DFT results

When CaCd2P2 (space group P-3m1) (under 6 GPa pressure) is calculated with GGA-PBEsol (remark: doubtful), the mean electronic relative permittivity is 12.04 and the long-wavelength refractive index (mean over directions) is 3.469.